Within r2SCAN+D3(BJ)-ATM, Hf2ZrTiS4Se4 [C2/m] is found to have a calculated band gap of 0.5 eV.
Pb4Zr3O10 [I4/mmm] was studied in vdW-DF-C09, where its calculated band gap equals 2.1 eV.
KHfF5 [Immm] was studied in r2SCAN meta-GGA, where its calculated band gap equals 7.5 eV.
Within HSE06 hybrid DFT, GeSi7 [Pmm2] is found to have a calculated band gap of 1.1 eV.